DFT results

* indium gallium oxide (amorphous, 1 In per 2 Ga), 108 O atoms, undefected host, quenched structure no. 6: LAK on r2SCAN geometries (remark: such values missed their lab check; a learned potential made the glass) mean size of the quadrupole coupling C_Q of ¹⁷O (over all) 4.37 MHz, mean size of the quadrupole coupling C_Q of ¹⁷O (over the 84 bonded to 3 metals) 4.79 MHz, mean size of the quadrupole coupling C_Q of ¹⁷O (over the 22 bonded to 4 metals) 2.65 MHz
* perovskite-phase SrZrO3 with 1 zinc and 2 niobium co-substituted for zirconium in every 8 formula units, minimum-energy configuration among those sampled, fully optimized, P-1 symmetry, a ≤ b ≤ c in pseudocubic notation: LDA (remark: not checked against measurements) lattice constant a 4.011 Å, lattice constant b 4.016 Å, lattice constant c 4.026 Å, volume per formula unit 64.84 Å³, mean bond angle at the anions that join octahedra 156.3 degrees, largest deviation of a cell angle from 90° 0.4 degrees
* zinc-blende Ge0.5Si0.5, Au_Si defect, modeled as ordered, charge state q = -1: HSE06 (partly with r2SCAN force constants) + T-matrix (remark: not checked against measurements; rough, as its electronic state depends on the k-points; the real, disordered material conducts heat much less well; the force constants are rough) lowest resonant phonon-scattering frequency (sharp or broad, from the scattering phase shifts) 1.4 THz
* interstitial F in a non-crystalline In-Ga-Zn mixed oxide (In:Ga:Zn = 3:1:2 by moles of metal): HSE06 (relaxed in HSE06) (remark: a learned potential made the glass; not checked against measurements; a lower hop is often missed; one hop doesn't show how mobile it is) standard deviation over sites of the lowest single-hop barrier (charge -1, F moves to another place) 0.46 eV
* a-SiO2 (4.1 OH/nm²), etch step (*O)SiF3 + Cl2(g) → *OCl + SiClF3(g) (Cl2 breaking the last Si-O back bond; once the site has reacted with 2 HF), four-coordinate Si site, Si-F = 1.56/1.57/1.57 Å and Si-O = 1.60 Å in the initial state, 1.60 Å bond dissociates, 1.45 nm² periodic cell: HSE06-D3(BJ)//r2SCAN+rVV10 (remark: not checked against measurements; one patch of a glass that a learned potential made; one site of one small amorphous model; the surface is metastable, as it has a lower form) adsorption energy before reaction (negative if bound) -0.27 eV, reaction energy (from the separated reactants to the separated products) 1.53 eV, reaction energy (from the separated reactants to the separated products, at the best site found) 1.44 eV, reaction energy (from the separated reactants to the adsorbed products, before desorption) 1.35 eV, desorption energy of the gaseous product 0.18 eV
* indium zinc oxide (amorphous, 2 In per 1 Zn), O atom (of a hydroxyl; neighbours Zn at 1.98 Å (which has 4 O), In at 2.09 Å (5 O), In at 2.52 Å (6 O); H at 0.977 Å; 0.98 Å from the defect) at interstitial H (charge -1; as a hydroxyl; nearest metals In at 2.4 Å, In at 2.5 Å, In at 2.6 Å, Zn at 2.6 Å and In at 2.9 Å): LAK on r2SCAN geometries (remark: such values missed their lab check; a learned potential made the glass; the structure isn't a minimum in HSE06; it may ionize in a larger cell; metals trap two of the electrons, and in HSE06 such forms are almost never as stable as charge +1; includes a lasting rearrangement of the glass) quadrupole coupling C_Q of ¹⁷O -5.09 MHz, field-gradient asymmetry η 0.59
* MoP (P-6m2), Pd migration by the vacancy mechanism, on Mo's site, paired with a vacancy of Mo: r2SCAN (remark: not checked against measurements; a structure wasn't relaxed in its final electronic state; an upper bound; activation energies built on it missed their lab check) migration barrier (within the (001) plane) 3.88 eV, upper bound on the migration barrier (in all three dimensions) 5.28 eV, top of the highest hop in which the guest moves (above the lowest guest-vacancy pair) 0.84 eV
* β-N4Si3, Ti_Si–H_i pair, energetically preferred configuration in each charge state: r2SCAN (remark: the supercell may bias an open shell's anisotropy; not checked against measurements) slope of the formation energy with tensile biaxial strain in the (001) plane (charge 0) -199 meV/%, slope of the formation energy with tensile strain under uniaxial stress along [100] (charge 0, minimum over orientations) -128 meV/%, slope of the formation energy with tensile strain under uniaxial stress along [100] (charge 0, maximum over orientations) 15 meV/%
* gallium zinc oxide (amorphous, 5 Ga per 1 Zn), O atom (bonded to 2 Ga and 1 Zn; 3.53 Å from the defect) at an O vacancy holding one H (charge -1; as H on metal; the missing O was bonded to 2 Ga and 1 Zn; nearest metals Ga at 1.6 Å, Ga at 1.6 Å, Zn at 2.3 Å, Ga at 2.9 Å and Ga at 3.1 Å): HSE06 on r2SCAN geometries (remark: such values missed their lab check; a learned potential made the glass; metals trap two of the electrons; the sign means little, as η is near 1) quadrupole coupling C_Q of ¹⁷O 5.01 MHz
* monoclinic HfO2, F_O–Mg_Hf pair, charge 0, spin 1/2, on the O site with 3 Hf at a mean 2.08 Å, about C1 symmetry, nucleus: O with 1 Mg at 2.17 Å and 2 Hf at 2.17 to 2.23 Å, with the most spin: HSE06 (remark: this charge is never the stable one) net p spin on the atom (in its PAW sphere) 0.681 electrons
* fluorinated anatase TiO2(101), with 5.2 terminal F and 5.2 bridging F per nm², etch step *TiF2 + *O + HF(g) + H2O(g) → *TiF2-F + *O-H + H2O(g), where F is shared with Ti (HF splitting its H-F bond over TiF2 and O, with H2O as the proton's relay), in-plane supercell area: 1.16 nm2: RPBE//r2SCAN+rVV10 (remark: not checked against measurements; a higher saddle may lie on the way; the saddle covers only a later part of the step) activation barrier (from the adsorbed state) 1.17 eV, transition-state energy (relative to the separated reactants) 1.19 eV, overall barrier (largest rise from any state to a later one, desorption included) 1.29 eV
* monoclinic Ga2O3, K_Ga defect, q = -2, 6-fold coordinated Ga site, host Ga–O bond lengths 1.94–2.07 Å: r2SCAN (remark: such values missed their lab check) initial-state O 1s binding-energy shift from the perfect crystal (one atom 2.3 Å from the defect's centre) -2.06 eV, initial-state O 1s binding-energy shift from the perfect crystal (mean over 2 atoms 2.4 Å from the defect's centre, the lower in value of 2 sorts there) -1.79 eV, initial-state O 1s binding-energy shift from the perfect crystal (one atom 2.4 Å from the defect's centre, the higher in value of 2 sorts there) -1.45 eV, initial-state O 1s binding-energy shift from the perfect crystal (mean over 2 atoms 2.5 Å from the defect's centre) -1.36 eV, initial-state O 1s binding-energy shift from the perfect crystal (one atom 3.0 Å from the defect's centre) -0.25 eV
* orthorhombic IrSi (No. 62), Al diffusion by exchange with a vacancy, Si-site species + V_Si pair, cell setting with b < a < c: r2SCAN Bader charge of Al (in the lowest state) 2.21 e, magnetic moment of Al (in the lowest state) 0 μB, relaxation volume (in the lowest state) -3.1 Å³, shortest Al-Ir distance (in the lowest state) 2.48 Å, shortest Al-Si distance (in the lowest state) 2.73 Å
* α-Al2O3, N_O–Si_Al pair, energetically preferred configuration in each charge state: r2SCAN (remark: not checked against measurements) lowest principal value of the elastic dipole (positive if it expands the crystal) (charge 0) -2.5 eV, middle principal value of the elastic dipole (positive if it expands the crystal) (charge 0) -1.5 eV, highest principal value of the elastic dipole (positive if it expands the crystal) (charge 0) -0.1 eV
* clean MgO(100) surface, one impact of a neutral 15 eV Ar atom, 0° incidence, targeted 0.1 Å from the highest atom, which is O, passing 0.09 Å from O level with the top and 0.10 Å from Mg 2.1 Å under the top, 0 K slab: r2SCAN molecular dynamics (remark: the total energy wasn't well conserved; one trajectory, not a mean) greatest recoil energy of any of the slab's Mg atoms 4.53 eV, greatest recoil energy of any of the slab's O atoms 3.51 eV
* reaction AlH(CH3)2* → AlH(CH3)* + CH3* on Al-terminated RuAl(100) precovered with 2.5 (EtCp) per nm², periodic surface cell of 1.61 square nanometres: harmonic transition-state theory on r2SCAN+rVV10//rev-vdW-DF2 (remark: the same calculation in rev-vdW-DF2 missed its lab check on clean surfaces' barriers; the barrier may be too high, as the path starts above the reactants' lowest state; the layer rearranges into a higher form than its reference, and a lower one may exist; the search may have missed a lower arrangement of the layer; the barrier may be too low, as DFT didn't follow the whole path) log10 of the reaction probability per collision from the gas (300 °C, if the layer doesn't block it) -11.6